Calculated properties

| Formula | Space group | Method | Result |
|---|---|---|---|
| Ba5PdAu | C2/c | r²SCAN | n(Ba 5p) per atom summed over filled states 6.0; centroid of the occupied Ba 5p PDOS (EF = 0) -14.62 eV; n(Pd 4d) per atom summed over filled states 9.7; centroid of the occupied Pd 4d PDOS (EF = 0) -3.13 eV; n(Au 5d) per atom summed over filled states 9.8; centroid of the occupied Au 5d PDOS (EF = 0) -4.66 eV |
| tetragonal Sr-Pd-Cu-Ga compound Sr₂PdCu₃Ga₄ | P4̄m2 | r²SCAN | n(Ga 4p) per atom summed over filled states 2.5; centroid of the occupied Ga 4p PDOS (EF = 0) -2.44 eV |
| orthorhombic Sc-Pd-Cu compound ScPd₃Cu₂ | Cmmm | r²SCAN | n(Sc 3d) per atom summed over filled states 1.7; centroid of the occupied Sc 3d PDOS (EF = 0) -3.04 eV; n(Pd 4d) per atom summed over filled states 9.4; centroid of the occupied Pd 4d PDOS (EF = 0) -3.36 eV; n(Cu 3d) per atom summed over filled states 9.8; centroid of the occupied Cu 3d PDOS (EF = 0) -2.38 eV |
| orthorhombic scandium gold silicide (Sc₃Au₄Si₄) | Immm | r²SCAN | n(Sc 3d) per atom summed over filled states 1.9; centroid of the occupied Sc 3d PDOS (EF = 0) -2.38 eV; n(Au 5d) per atom summed over filled states 9.6; centroid of the occupied Au 5d PDOS (EF = 0) -6.06 eV; n(Si 3p) per atom summed over filled states 3.3; centroid of the occupied Si 3p PDOS (EF = 0) -4.01 eV |
| trigonal silver palladium telluride (AgPd₂Te₃) | P3̄m1 | r²SCAN | n(Te 5p) per atom summed over filled states 4.2; centroid of the occupied Te 5p PDOS (EF = 0) -2.90 eV |
| monoclinic scandium niobium tin carbide (Sc₄Nb₂Sn₃C₃) | C2/c | r²SCAN | n(Sc 3d) per atom summed over filled states 1.8; centroid of the occupied Sc 3d PDOS (EF = 0) -2.38 eV; n(Nb 4d) per atom summed over filled states 4.1; centroid of the occupied Nb 4d PDOS (EF = 0) -2.91 eV; n(Sn 5s) per atom summed over filled states 1.5; centroid of the occupied Sn 5s PDOS (EF = 0) -7.44 eV |
| NdRe4Si2 | Pnnm | r²SCAN | n(Nd 5d) per atom summed over filled states 2.3; centroid of the occupied Nd 5d PDOS (EF = 0) -2.56 eV; n(Re 5d) per atom summed over filled states 6.0; centroid of the occupied Re 5d PDOS (EF = 0) -2.91 eV; n(Si 3p) per atom summed over filled states 2.9; centroid of the occupied Si 3p PDOS (EF = 0) -3.63 eV |
| trigonal HgInSBr | P3m1 | r2SCAN+rVV10 | n(Hg 5d) per atom summed over filled states 9.9; barycentre of the filled part of the Hg 5d band referenced to the valence band edge Ev -6.08 eV; n(In 5s) per atom summed over filled states 1.1; barycentre of the filled part of the In 5s band referenced to the valence band edge Ev -5.31 eV; n(In 5p) per atom summed over filled states 1.7; n(S 3p) per atom summed over filled states 4.6 |
| orthorhombic La-Au-Zn compound La₃Au₄Zn₄ | Immm | r²SCAN | n(La 5d) per atom summed over filled states 2.4; centroid of the occupied La 5d PDOS (EF = 0) -2.42 eV; n(La 4f) per atom summed over filled states 0.2; centroid of the occupied La 4f PDOS (EF = 0) -1.91 eV; n(Au 5d) per atom summed over filled states 9.6; centroid of the occupied Au 5d PDOS (EF = 0) -5.00 eV |
| monoclinic Mg-Ga compound Mg₇Ga₅ | C2/m | r²SCAN | n(Ga 4s) per atom summed over filled states 1.5; centroid of the occupied Ga 4s PDOS (EF = 0) -5.79 eV; n(Ga 4p) per atom summed over filled states 2.8; centroid of the occupied Ga 4p PDOS (EF = 0) -3.10 eV |
| V3Cr2Mn | P4/mmm | r²SCAN | n(V 3d) per atom summed over filled states 3.9; centroid of the occupied V 3d PDOS (EF = 0) -1.64 eV; n(Cr 3d) per atom summed over filled states 5.2; centroid of the occupied Cr 3d PDOS (EF = 0) -1.59 eV; n(Mn 3d) per atom summed over filled states 5.9; centroid of the occupied Mn 3d PDOS (EF = 0) -2.13 eV |
| C4H2Cl2N2S | P21/c | r2SCAN+rVV10 | n(C 2p) per atom summed over filled states 2.6; barycentre of the filled part of the C 2p band referenced to the valence band edge Ev -5.76 eV; n(H 1s) per atom summed over filled states 0.7; barycentre of the filled part of the H 1s band referenced to the valence band edge Ev -6.59 eV; n(N 2p) per atom summed over filled states 3.5; barycentre of the filled part of the N 2p band referenced to the valence band edge Ev -4.46 eV |